Relaxed structures from a DFT study of the reaction O-Pd(acac)* + H2 → O-PdH* + Hacac (co-reactant's ligand exchange; following O-H* + Pd(acac)2 → O-Pd(acac)* + Hacac; the grafted Pd is bonded to one O and one OH of the surface) on α-cristobalite SiO2(101) with 4.9 single silanols per nm²

They can include metastable forms, forms that only their symmetry keeps from distorting, and reference structures, such as a clean host or a free molecule. Many lattices were held, and may come from another functional. Learned potentials proposed many of the starting structures, and made any amorphous part.

A slab (5 C, 22 H, 66 O, 1 Pd and 32 Si atoms), relaxed in r2SCAN+rVV10 with the first 40 atoms held:
126
Lattice="12.8567 0 0 -2.0524 12.6918 0 0 0 25" pbc="T T F"
H 7.08 2.814 6
H 3.353 5.987 6
H -0.375 9.16 6
H 8.755 12.333 6
H 1.73 0.184 6.474
H 10.859 3.357 6.474
H 7.132 6.53 6.474
H 3.405 9.703 6.474
O 5.86 1.102 7.332
O 2.133 4.275 7.332
O 11.262 7.448 7.332
O 7.535 10.621 7.332
Si 6.589 2.542 7.355
Si 2.862 5.715 7.355
Si -0.866 8.888 7.355
Si 8.264 12.061 7.355
Si 2.254 0.295 7.843
O 9.267 0.518 7.774
Si 11.383 3.467 7.843
O 5.539 3.691 7.774
Si 7.656 6.64 7.843
O 1.812 6.864 7.774
Si 3.929 9.813 7.843
O 10.941 10.037 7.774
O 0 2.816 7.898
O 9.129 5.989 7.898
O 5.402 9.162 7.898
O 1.675 12.335 7.898
Si 5.232 0.017 8.345
O 2.383 1.84 8.29
Si 1.505 3.19 8.345
O 11.512 5.013 8.29
Si 10.634 6.363 8.345
O 7.785 8.186 8.29
Si 6.907 9.536 8.345
O 4.058 11.358 8.29
O 7.806 2.577 8.414
O 4.078 5.75 8.414
O 0.351 8.923 8.414
O 9.481 12.096 8.414
Si 9.106 1.721 8.85
O 10.408 2.676 8.866
Si 5.374 4.888 8.851
O 6.678 5.846 8.867
Si 1.651 8.066 8.854
O 2.957 9.017 8.866
Si 10.783 11.239 8.854
O -0.775 12.198 8.863
O 5.287 0.693 9.8
O 1.548 3.834 9.823
O 10.642 6.992 9.834
O 6.888 10.157 9.842
O 5.154 4.285 10.333
O 8.927 1.144 10.353
O 1.45 7.495 10.352
O 10.601 10.675 10.356
O 1.779 11.663 11.118
Si 4.573 0.401 11.21
O 0.056 2.19 11.212
Si 0.876 3.588 11.262
O 9.159 5.377 11.28
Si 9.981 6.773 11.289
O 5.478 8.514 11.348
Si 6.278 9.92 11.316
O 3.534 1.593 11.526
O -0.121 4.813 11.595
O 8.999 8.007 11.635
O 5.254 11.123 11.703
Si 9.422 1.39 11.875
Si 5.637 4.461 11.868
Si 1.933 7.725 11.883
Si -1.736 10.901 11.879
O 10.88 0.763 12.145
O 7.114 3.843 12.068
O 3.391 7.07 12.12
O -0.266 10.296 12.103
O 9.53 2.955 12.24
O 5.758 6.025 12.245
O 2.082 9.287 12.248
O -1.633 12.474 12.242
O 5.747 0.467 12.332
Si 12.431 1.148 12.362
O 2.018 3.558 12.41
Si 8.631 4.296 12.372
O 11.148 6.747 12.41
Si 4.943 7.403 12.408
O 7.464 9.969 12.41
Si 1.285 10.704 12.359
Si 3.331 2.662 12.729
Si 5.02 12.354 12.716
O 8.365 0.612 12.837
O 4.602 3.663 12.826
Si -0.361 5.921 12.751
O 0.877 6.96 12.848
Si 8.811 9.139 12.788
O 10.073 10.14 12.847
O 1.631 11.503 13.707
O -0.192 1.846 13.82
O 8.715 4.92 13.868
O 5.274 7.886 13.927
H 3.297 0.914 14.121
O 3.024 1.85 14.105
H 0.715 1.782 14.157
H -0.432 4.233 14.216
O -0.609 5.182 14.183
H 9.581 5.206 14.182
O 4.683 11.786 14.249
O 8.651 8.484 14.262
H 4.857 8.679 14.289
H 7.866 7.937 14.381
H 5.42 11.472 14.791
Pd 3.013 10.604 14.854
O 1.55 9.442 15.412
H 0.51 6.806 15.746
O 4.413 9.761 15.971
C 1.725 8.477 16.226
H -0.394 8.231 16.262
C 0.503 7.643 16.454
H 6.037 7.772 16.715
C 4.161 8.749 16.729
C 2.924 8.133 16.874
H 0.483 7.231 17.463
H 2.88 7.28 17.539
C 5.36 8.217 17.451
H 5.895 9.036 17.936
H 5.09 7.461 18.186

A slab (5 C, 22 H, 66 O, 1 Pd and 32 Si atoms), relaxed in r2SCAN+rVV10 with the first 40 atoms held:
126
Lattice="12.8567 0 0 -2.0524 12.6918 0 0 0 25" pbc="T T F"
H 7.08 2.814 6
H 3.353 5.987 6
H -0.375 9.16 6
H 8.755 12.333 6
H 1.73 0.184 6.474
H 10.859 3.357 6.474
H 7.132 6.53 6.474
H 3.405 9.703 6.474
O 5.86 1.102 7.332
O 2.133 4.275 7.332
O 11.262 7.448 7.332
O 7.535 10.621 7.332
Si 6.589 2.542 7.355
Si 2.862 5.715 7.355
Si -0.866 8.888 7.355
Si 8.264 12.061 7.355
Si 2.254 0.295 7.843
O 9.267 0.518 7.774
Si 11.383 3.467 7.843
O 5.539 3.691 7.774
Si 7.656 6.64 7.843
O 1.812 6.864 7.774
Si 3.929 9.813 7.843
O 10.941 10.037 7.774
O 0 2.816 7.898
O 9.129 5.989 7.898
O 5.402 9.162 7.898
O 1.675 12.335 7.898
Si 5.232 0.017 8.345
O 2.383 1.84 8.29
Si 1.505 3.19 8.345
O 11.512 5.013 8.29
Si 10.634 6.363 8.345
O 7.785 8.186 8.29
Si 6.907 9.536 8.345
O 4.058 11.358 8.29
O 7.806 2.577 8.414
O 4.078 5.75 8.414
O 0.351 8.923 8.414
O 9.481 12.096 8.414
Si 9.106 1.722 8.849
O 10.408 2.676 8.866
Si 5.376 4.888 8.852
O 6.679 5.847 8.866
Si 1.651 8.065 8.859
O 2.958 9.017 8.865
Si 10.781 11.238 8.855
O -0.776 12.195 8.864
O 5.28 0.687 9.803
O 1.536 3.827 9.827
O 10.663 7.001 9.826
O 6.883 10.172 9.836
O 5.174 4.283 10.337
O 8.921 1.157 10.355
O 1.462 7.497 10.361
O 10.573 10.674 10.356
O 1.73 11.678 11.109
Si 4.546 0.407 11.206
O 0.04 2.185 11.228
O 9.148 5.366 11.217
Si 0.859 3.585 11.265
Si 9.97 6.763 11.256
O 5.459 8.519 11.298
Si 6.241 9.935 11.297
O 3.519 1.616 11.505
O -0.14 4.814 11.587
O 8.97 7.988 11.581
O 5.229 11.141 11.689
Si 9.393 1.398 11.885
Si 5.621 4.488 11.879
Si 1.907 7.749 11.904
Si 11.072 10.885 11.887
O 7.107 3.906 12.138
O -0.311 10.294 12.109
O 10.85 0.778 12.17
O 5.721 6.057 12.232
O 3.366 7.116 12.189
O 5.712 0.47 12.336
O 9.506 2.965 12.259
O 2.031 9.313 12.254
O -1.692 12.455 12.265
Si 12.404 1.147 12.38
O 1.999 3.568 12.415
Si 8.643 4.327 12.361
O 11.111 6.748 12.405
Si 4.924 7.45 12.407
O 7.426 9.969 12.402
Si 1.236 10.73 12.361
Si 3.317 2.668 12.723
Si -0.393 5.921 12.741
Si 8.751 9.1 12.739
Si 4.985 12.356 12.723
O 8.325 0.625 12.832
O 4.583 3.679 12.823
O 0.838 6.964 12.845
O 10.02 10.095 12.84
O 1.563 11.557 13.692
O -0.201 1.847 13.835
O 8.865 5.035 13.819
O 5.193 8.049 13.893
H 3.27 0.896 14.087
O 3.015 1.84 14.089
H 6.123 8.187 14.124
H 0.708 1.772 14.164
H -0.409 4.246 14.225
H 9.77 4.986 14.159
O -0.699 5.166 14.157
H 8.694 7.431 14.229
O 8.408 8.35 14.15
O 4.652 11.792 14.251
H 5.349 11.337 14.746
Pd 2.935 10.686 14.887
O 1.47 9.519 15.43
H -0.309 7.9 15.646
C 1.684 8.481 16.142
O 4.31 9.896 16.055
H 0.698 6.579 16.29
C 0.461 7.641 16.371
H 6.06 7.961 16.625
C 2.899 8.096 16.721
C 4.107 8.792 16.668
H 2.891 7.171 17.282
H 0.074 7.826 17.378
C 5.314 8.248 17.372
H 5.076 7.38 17.985
H 5.76 9.026 17.995

A slab (5 C, 22 H, 66 O, 1 Pd and 32 Si atoms), relaxed in r2SCAN+rVV10 with the first 40 atoms held:
126
Lattice="12.8567 0 0 -2.0524 12.6918 0 0 0 25" pbc="T T F"
H 7.08 2.814 6
H 3.353 5.987 6
H -0.375 9.16 6
H 8.755 12.333 6
H 1.73 0.184 6.474
H 10.859 3.357 6.474
H 7.132 6.53 6.474
H 3.405 9.703 6.474
O 5.86 1.102 7.332
O 2.133 4.275 7.332
O 11.262 7.448 7.332
O 7.535 10.621 7.332
Si 6.589 2.542 7.355
Si 2.862 5.715 7.355
Si -0.866 8.888 7.355
Si 8.264 12.061 7.355
Si 2.254 0.295 7.843
O 9.267 0.518 7.774
Si 11.383 3.467 7.843
O 5.539 3.691 7.774
Si 7.656 6.64 7.843
O 1.812 6.864 7.774
Si 3.929 9.813 7.843
O 10.941 10.037 7.774
O 0 2.816 7.898
O 9.129 5.989 7.898
O 5.402 9.162 7.898
O 1.675 12.335 7.898
Si 5.232 0.017 8.345
O 2.383 1.84 8.29
Si 1.505 3.19 8.345
O 11.512 5.013 8.29
Si 10.634 6.363 8.345
O 7.785 8.186 8.29
Si 6.907 9.536 8.345
O 4.058 11.358 8.29
O 7.806 2.577 8.414
O 4.078 5.75 8.414
O 0.351 8.923 8.414
O 9.481 12.096 8.414
Si 9.107 1.722 8.849
O 10.409 2.676 8.865
Si 5.375 4.889 8.854
O 6.679 5.847 8.867
Si 1.646 8.066 8.85
O 2.959 9.01 8.868
Si 10.784 11.239 8.855
O -0.774 12.198 8.863
O 5.283 0.678 9.806
O 1.56 3.832 9.823
O 10.661 6.998 9.827
O 6.887 10.139 9.853
O 5.169 4.298 10.345
O 1.392 7.492 10.339
O 8.928 1.157 10.355
O 10.606 10.676 10.359
O 1.819 11.615 11.144
Si 4.588 0.366 11.222
O 0.089 2.149 11.193
O 9.168 5.35 11.223
Si 0.889 3.557 11.256
Si 9.99 6.749 11.268
Si 6.301 9.898 11.341
O 5.513 8.483 11.368
O 3.533 1.546 11.541
O -0.132 4.762 11.588
O 8.999 7.969 11.624
O 5.283 11.103 11.737
Si 9.43 1.391 11.877
Si 5.634 4.464 11.886
Si 1.906 7.682 11.86
Si -1.727 10.881 11.884
O 3.364 6.997 12.002
O 10.89 0.766 12.133
O 7.124 3.876 12.105
O -0.254 10.28 12.097
O 5.767 0.454 12.335
O 9.536 2.956 12.263
O 5.723 6.02 12.308
O 2.073 9.227 12.274
O -1.633 12.45 12.269
Si 12.443 1.131 12.356
O 2.03 3.536 12.405
Si 8.653 4.308 12.357
O 11.148 6.71 12.398
Si 4.88 7.397 12.387
O 7.495 9.937 12.429
Si 1.302 10.661 12.382
Si 3.336 2.629 12.73
Si -0.373 5.87 12.742
Si 5.04 12.345 12.735
O 8.379 0.613 12.836
O 4.61 3.628 12.824
O 0.878 6.893 12.843
Si 8.833 9.09 12.79
O 10.083 10.108 12.843
O 1.632 11.448 13.737
O -0.185 1.858 13.804
O 8.816 5.008 13.824
O 4.998 8.051 13.868
H 3.291 0.897 14.14
O 3.022 1.834 14.115
H 0.717 1.779 14.152
H -0.444 4.174 14.192
O -0.654 5.118 14.163
H 9.718 5.054 14.167
H 8.433 7.456 14.242
O 8.697 8.383 14.243
O 4.705 11.831 14.281
H 4.416 7.718 14.563
H 5.415 11.404 14.785
Pd 3.052 10.659 14.922
O 1.686 9.381 15.499
H 0.909 6.622 15.572
O 4.486 9.992 16.105
C 2.004 8.342 16.163
H -0.078 7.892 16.292
C 0.878 7.374 16.368
H 6.45 8.308 16.594
C 3.277 8.03 16.683
C 4.407 8.855 16.68
H 3.356 7.095 17.224
H 0.961 6.858 17.324
C 5.67 8.415 17.355
H 5.549 7.474 17.888
H 6.003 9.19 18.05

A slab (5 C, 22 H, 66 O, 1 Pd and 32 Si atoms), relaxed in r2SCAN+rVV10 with the first 40 atoms held:
126
Lattice="12.8567 0 0 -2.0524 12.6918 0 0 0 25" pbc="T T F"
H 7.08 2.814 6
H 3.353 5.987 6
H -0.375 9.16 6
H 8.755 12.333 6
H 1.73 0.184 6.474
H 10.859 3.357 6.474
H 7.132 6.53 6.474
H 3.405 9.703 6.474
O 5.86 1.102 7.332
O 2.133 4.275 7.332
O 11.262 7.448 7.332
O 7.535 10.621 7.332
Si 6.589 2.542 7.355
Si 2.862 5.715 7.355
Si -0.866 8.888 7.355
Si 8.264 12.061 7.355
Si 2.254 0.294 7.843
O 9.266 0.518 7.774
Si 11.383 3.467 7.843
O 5.539 3.691 7.774
Si 7.656 6.64 7.843
O 1.812 6.864 7.774
Si 3.929 9.813 7.843
O 10.942 10.037 7.774
O 0 2.816 7.898
O 9.129 5.989 7.898
O 5.402 9.162 7.898
O 1.675 12.335 7.898
Si 5.232 0.017 8.345
O 2.383 1.84 8.29
Si 1.505 3.19 8.345
O 11.512 5.013 8.29
Si 10.634 6.363 8.345
O 7.785 8.186 8.29
Si 6.907 9.536 8.345
O 4.058 11.358 8.29
O 7.806 2.577 8.414
O 4.078 5.75 8.414
O 0.351 8.923 8.414
O 9.48 12.096 8.414
Si 5.378 4.893 8.849
Si 9.098 1.716 8.855
O 10.408 2.667 8.869
O 6.682 5.846 8.869
Si 1.649 8.067 8.856
O 2.96 9.012 8.866
Si 10.783 11.241 8.858
O -0.773 12.198 8.866
O 5.261 0.703 9.796
O 1.572 3.808 9.837
O 10.65 6.977 9.841
O 6.938 10.16 9.831
O 8.847 1.137 10.343
O 5.168 4.325 10.35
O 1.425 7.517 10.36
O 10.617 10.7 10.374
O 1.917 11.556 11.13
Si 4.651 0.325 11.233
O 0.073 2.117 11.168
Si 0.887 3.513 11.262
O 9.25 5.297 11.302
Si 10.028 6.719 11.306
O 5.547 8.467 11.289
Si 6.317 9.896 11.292
O 3.539 1.446 11.624
O -0.104 4.729 11.618
O 5.284 11.08 11.648
O 9.023 7.927 11.677
Si 9.377 1.297 11.864
Si 5.673 4.485 11.877
Si 1.951 7.682 11.885
Si -1.714 10.89 11.899
O 10.856 0.663 11.973
O 3.426 7.035 12.016
O 7.142 3.857 12.07
O -0.222 10.329 12.099
O 5.845 0.458 12.304
Si 12.36 1.114 12.312
O 9.516 2.854 12.277
O 5.766 6.027 12.343
O 2.09 9.219 12.349
O -1.668 12.453 12.345
O 2.03 3.437 12.422
Si 8.678 4.233 12.39
O 11.214 6.715 12.408
Si 4.951 7.421 12.38
O 7.507 9.928 12.386
Si 1.343 10.663 12.386
Si 3.392 2.62 12.699
O 4.629 3.642 12.801
Si -0.322 5.852 12.768
O 0.94 6.858 12.849
Si 8.836 9.095 12.789
Si 5.039 12.231 12.77
O 8.403 0.485 12.87
O 10.127 10.066 12.854
O 12.436 1.931 13.725
O 1.721 11.469 13.719
O 8.775 4.855 13.886
O 5.164 8.025 13.878
H 4.893 8.935 14.05
H -0.519 4.129 14.145
O 3.262 1.825 14.167
O -0.589 5.095 14.186
H 9.645 5.129 14.199
O 4.658 11.536 14.187
O 8.667 8.483 14.284
H 3.687 11.498 14.296
H 0.217 1.628 14.397
H 7.839 8.018 14.456
Pd 0.409 12.587 14.718
H 3.115 2.379 14.944
O -0.328 10.873 15.279
H 10.299 9.123 15.729
O 1.203 1.02 15.767
C -1.285 10.774 16.111
H -0.903 8.677 16.173
C 11.14 9.37 16.388
C 0.308 0.5 16.547
H 11.695 2.03 16.484
C 10.897 11.838 16.741
C 12.302 1.512 17.235
H 10.803 9.259 17.42
H 10.104 11.563 17.425
H 0.072 2.264 17.72
H 11.64 1.052 17.966

A slab (5 C, 24 H, 66 O, 1 Pd and 32 Si atoms), relaxed in r2SCAN+rVV10 with the first 40 atoms held:
128
Lattice="12.8567 0 0 -2.0524 12.6918 0 0 0 27.5" pbc="T T F"
H 7.08 2.814 6
H 3.353 5.987 6
H -0.375 9.16 6
H 8.755 12.333 6
H 1.73 0.184 6.474
H 10.859 3.357 6.474
H 7.132 6.53 6.474
H 3.405 9.703 6.474
O 5.86 1.102 7.332
O 2.133 4.275 7.332
O 11.262 7.448 7.332
O 7.535 10.621 7.332
Si 6.589 2.542 7.355
Si 2.862 5.715 7.355
Si -0.866 8.888 7.355
Si 8.264 12.061 7.355
Si 2.254 0.294 7.843
O 9.266 0.518 7.774
Si 11.383 3.467 7.843
O 5.539 3.691 7.774
Si 7.656 6.64 7.843
O 1.812 6.864 7.774
Si 3.929 9.813 7.843
O 10.942 10.037 7.774
O 0 2.816 7.898
O 9.129 5.989 7.898
O 5.402 9.162 7.898
O 1.675 12.335 7.898
Si 5.232 0.017 8.345
O 2.383 1.84 8.29
Si 1.505 3.19 8.345
O 11.512 5.013 8.29
Si 10.634 6.363 8.345
O 7.785 8.186 8.29
Si 6.907 9.536 8.345
O 4.058 11.358 8.29
O 7.806 2.577 8.414
O 4.078 5.75 8.414
O 0.351 8.923 8.414
O 9.48 12.096 8.414
Si 9.097 1.716 8.854
O 10.408 2.667 8.869
Si 5.377 4.893 8.851
O 6.682 5.846 8.869
Si 1.649 8.067 8.856
O 2.959 9.011 8.865
Si 10.783 11.241 8.858
O -0.773 12.198 8.865
O 5.258 0.702 9.797
O 1.574 3.81 9.835
O 10.65 6.97 9.844
O 6.941 10.154 9.832
O 8.842 1.134 10.34
O 5.167 4.329 10.353
O 1.423 7.517 10.36
O 10.617 10.702 10.375
O 0.068 2.111 11.149
O 1.92 11.549 11.126
Si 4.65 0.32 11.234
Si 0.883 3.506 11.254
O 9.24 5.294 11.304
Si 10.025 6.713 11.31
O 5.55 8.458 11.291
Si 6.319 9.888 11.293
O 3.535 1.435 11.631
O -0.111 4.721 11.609
O 5.284 11.074 11.642
O 9.027 7.925 11.682
Si 9.37 1.291 11.862
Si 5.664 4.48 11.885
Si 1.947 7.679 11.887
Si -1.717 10.892 11.901
O 10.85 0.66 11.966
O 3.422 7.036 12.021
O 7.134 3.854 12.08
O -0.224 10.335 12.102
O 5.846 0.452 12.303
Si 12.353 1.117 12.3
O 9.508 2.849 12.273
O -1.675 12.456 12.348
O 2.021 3.426 12.416
Si 8.671 4.228 12.393
O 5.754 6.02 12.36
O 11.208 6.698 12.417
Si 4.947 7.419 12.387
O 2.082 9.215 12.355
O 7.507 9.923 12.388
Si 1.344 10.663 12.386
Si 3.381 2.61 12.706
O 4.62 3.63 12.803
Si -0.322 5.838 12.765
O 0.936 6.849 12.847
Si 8.836 9.093 12.796
Si 5.037 12.22 12.767
O 8.399 0.477 12.869
O 10.127 10.065 12.855
O 12.429 1.952 13.703
O 1.73 11.477 13.713
O 8.777 4.846 13.89
O 5.156 8.03 13.881
H 4.899 8.946 14.047
H -0.54 4.105 14.124
O 3.234 1.818 14.175
O -0.565 5.073 14.183
H 9.645 5.135 14.192
O 4.652 11.514 14.179
O 8.666 8.479 14.288
H 3.68 11.487 14.29
H 0.199 1.644 14.383
H 7.839 8.009 14.451
Pd 0.386 12.565 14.704
H 3.087 2.386 14.942
H 2.271 4.585 15.122
O -0.336 10.829 15.209
H 2.989 4.656 15.317
H 11.158 8.709 15.283
O 1.121 0.95 15.733
C -1.351 10.691 15.965
C 11.142 9.262 16.223
H 11.491 1.845 16.303
C 0.178 0.397 16.429
C 10.764 11.725 16.56
H 10.159 9.169 16.679
H -0.959 8.823 16.882
C 12.107 1.376 17.078
H 9.922 11.425 17.17
H -0.177 2.169 17.564
H 11.45 0.895 17.8

A slab (5 C, 24 H, 66 O, 1 Pd and 32 Si atoms), relaxed in r2SCAN+rVV10 with the first 40 atoms held:
128
Lattice="12.8567 0 0 -2.0524 12.6918 0 0 0 27.5" pbc="T T F"
H 7.08 2.814 6
H 3.353 5.987 6
H -0.375 9.16 6
H 8.755 12.333 6
H 1.73 0.184 6.474
H 10.859 3.357 6.474
H 7.132 6.53 6.474
H 3.405 9.703 6.474
O 5.86 1.102 7.332
O 2.133 4.275 7.332
O 11.262 7.448 7.332
O 7.535 10.621 7.332
Si 6.589 2.542 7.355
Si 2.862 5.715 7.355
Si -0.866 8.888 7.355
Si 8.264 12.061 7.355
Si 2.254 0.294 7.843
O 9.266 0.518 7.774
Si 11.383 3.467 7.843
O 5.539 3.691 7.774
Si 7.656 6.64 7.843
O 1.812 6.864 7.774
Si 3.929 9.813 7.843
O 10.942 10.037 7.774
O 0 2.816 7.898
O 9.129 5.989 7.898
O 5.402 9.162 7.898
O 1.675 12.335 7.898
Si 5.232 0.017 8.345
O 2.383 1.84 8.29
Si 1.505 3.19 8.345
O 11.512 5.013 8.29
Si 10.634 6.363 8.345
O 7.785 8.186 8.29
Si 6.907 9.536 8.345
O 4.058 11.358 8.29
O 7.806 2.577 8.414
O 4.078 5.75 8.414
O 0.351 8.923 8.414
O 9.48 12.096 8.414
Si 5.379 4.896 8.847
Si 9.098 1.715 8.855
O 10.408 2.666 8.87
O 6.684 5.848 8.869
Si 1.647 8.067 8.858
O 2.959 9.011 8.865
Si 10.786 11.243 8.855
O -0.775 12.203 8.864
O 5.247 0.688 9.804
O 1.557 3.79 9.847
O 10.652 6.982 9.836
O 6.943 10.156 9.833
O 8.847 1.129 10.343
O 5.181 4.333 10.349
O 1.415 7.517 10.36
O 10.631 10.703 10.369
Si 4.622 0.334 11.244
O 0.059 2.123 11.225
O 1.858 11.582 11.168
Si 0.886 3.514 11.284
O 9.273 5.265 11.273
Si 10.017 6.705 11.291
O 5.487 8.486 11.261
Si 6.289 9.895 11.281
O 3.536 1.486 11.622
O -0.099 4.738 11.635
O 8.972 7.884 11.648
O 5.274 11.098 11.621
Si 9.365 1.278 11.868
Si 5.685 4.523 11.873
Si 1.932 7.695 11.888
Si -1.729 10.876 11.905
O 10.841 0.632 11.994
O 3.399 7.028 12.026
O 7.148 3.891 12.091
O -0.25 10.305 12.153
O 5.823 0.461 12.313
Si 12.346 1.101 12.346
O 9.504 2.833 12.283
O 5.77 6.068 12.325
O 2.073 9.229 12.348
O 2.031 3.446 12.44
Si 8.697 4.229 12.387
O 11.195 6.728 12.399
Si 4.921 7.444 12.371
O 7.461 9.885 12.398
Si 1.318 10.678 12.439
O -1.697 12.43 12.384
Si 3.411 2.658 12.703
O 4.633 3.699 12.799
Si -0.343 5.868 12.772
Si 8.801 9.051 12.762
O 10.073 10.04 12.804
Si 5.013 12.222 12.763
O 8.384 0.471 12.877
O 0.913 6.881 12.859
O 12.443 1.921 13.752
O 1.681 11.438 13.777
O 8.834 4.875 13.871
O 5.132 8.054 13.862
H 4.879 8.97 14.034
O 3.401 1.922 14.202
H -0.458 4.182 14.218
O -0.647 5.131 14.193
H 9.728 5.052 14.192
O 4.625 11.498 14.164
O 8.686 8.433 14.262
H 3.648 11.446 14.26
H 7.95 7.832 14.42
H 8.626 12.068 14.376
H 12.462 1.398 14.572
H 3.762 2.468 14.909
Pd 2.852 0.096 15.128
H 0.409 8.571 15.201
H 8.368 10.651 15.403
C 8.793 11.652 15.379
H 10.404 9.576 15.537
C 10.976 10.476 15.726
C 10.246 11.635 15.682
O 12.774 0.165 15.918
H 0.921 0.196 15.955
C -0.506 10.275 16.028
H 8.27 12.304 16.084
H 2.335 1.013 16.241
C -0.028 8.863 16.166
O 0.389 11.155 16.197
H -0.83 8.166 16.404
H 0.771 8.813 16.907

A slab (5 C, 24 H, 66 O, 1 Pd and 32 Si atoms), relaxed in r2SCAN+rVV10 with the first 40 atoms held:
128
Lattice="12.8567 0 0 -2.0524 12.6918 0 0 0 27.5" pbc="T T F"
H 7.08 2.814 6
H 3.353 5.987 6
H -0.375 9.16 6
H 8.755 12.333 6
H 1.73 0.184 6.474
H 10.859 3.357 6.474
H 7.132 6.53 6.474
H 3.405 9.703 6.474
O 5.86 1.102 7.332
O 2.133 4.275 7.332
O 11.262 7.448 7.332
O 7.535 10.621 7.332
Si 6.589 2.542 7.355
Si 2.862 5.715 7.355
Si -0.866 8.888 7.355
Si 8.264 12.061 7.355
Si 2.254 0.294 7.843
O 9.266 0.518 7.774
Si 11.383 3.467 7.843
O 5.539 3.691 7.774
Si 7.656 6.64 7.843
O 1.812 6.864 7.774
Si 3.929 9.813 7.843
O 10.942 10.037 7.774
O 0 2.816 7.898
O 9.129 5.989 7.898
O 5.402 9.162 7.898
O 1.675 12.335 7.898
Si 5.232 0.017 8.345
O 2.383 1.84 8.29
Si 1.505 3.19 8.345
O 11.512 5.013 8.29
Si 10.634 6.363 8.345
O 7.785 8.186 8.29
Si 6.907 9.536 8.345
O 4.058 11.358 8.29
O 7.806 2.577 8.414
O 4.078 5.75 8.414
O 0.351 8.923 8.414
O 9.48 12.096 8.414
Si 10.778 11.239 8.846
Si 9.106 1.717 8.858
O 10.409 2.674 8.866
Si 5.376 4.892 8.858
O 6.681 5.846 8.867
Si 1.648 8.066 8.851
O 2.956 9.016 8.868
O -0.772 12.191 8.868
O 5.267 0.664 9.82
O 1.553 3.843 9.816
O 10.647 6.995 9.832
O 6.942 10.155 9.834
O 1.418 7.5 10.347
O 10.554 10.663 10.336
O 8.932 1.138 10.36
O 5.173 4.334 10.363
O 0.125 2.14 11.198
Si 4.643 0.393 11.278
Si 0.894 3.565 11.254
O 9.228 5.327 11.276
Si 10.008 6.746 11.291
O 5.508 8.51 11.305
Si 6.316 9.917 11.297
O 1.87 11.639 11.269
O 3.584 1.564 11.624
O -0.138 4.756 11.602
O 5.306 11.133 11.631
O 9.001 7.951 11.663
Si -1.736 10.855 11.838
Si 9.432 1.34 11.891
Si 5.661 4.51 11.9
Si 1.943 7.676 11.867
O 3.412 7.032 12.014
O -0.264 10.211 11.961
O 10.916 0.741 12.115
O 7.137 3.891 12.095
O -1.601 12.418 12.234
Si 12.468 1.101 12.338
O 9.526 2.905 12.273
O 5.767 6.064 12.334
O 2.075 9.221 12.316
O 5.825 0.457 12.379
O 2.051 3.579 12.382
Si 8.674 4.275 12.386
O 11.191 6.752 12.398
Si 4.931 7.444 12.388
O 7.491 9.932 12.408
Si 1.255 10.628 12.383
Si 3.359 2.698 12.758
O 4.63 3.693 12.848
Si -0.354 5.877 12.75
O 0.912 6.885 12.845
Si 8.829 9.102 12.798
O 10.107 10.093 12.844
Si 5.072 12.263 12.77
O 8.419 0.534 12.865
O -0.141 1.795 13.8
O 1.372 11.309 13.837
O 8.81 4.924 13.87
O 5.104 8.044 13.889
H 4.975 8.989 14.03
H 0.789 1.786 14.082
O 2.992 1.996 14.181
H -0.402 4.222 14.243
O -0.658 5.15 14.176
H 9.704 5.094 14.192
O 4.776 11.526 14.195
H 3.171 1.051 14.301
O 8.708 8.471 14.288
H 8.055 7.772 14.402
H 0.088 9.002 14.42
H 3.839 11.528 14.435
H 0.713 9 14.986
Pd 0.033 10.548 15.133
O -0.314 12.424 15.651
H 1.559 2.058 16.33
O -1.335 9.775 16.328
C 0.806 0.057 16.471
H -0.214 1.928 16.476
C 0.743 1.519 16.81
H 8.946 9.288 16.778
C 10.664 10.493 16.943
C 10.682 11.886 17.051
C 9.565 9.7 17.581
H 9.914 12.343 17.663
H 0.802 1.651 17.893
H 9.989 8.856 18.129
H 8.95 10.308 18.241
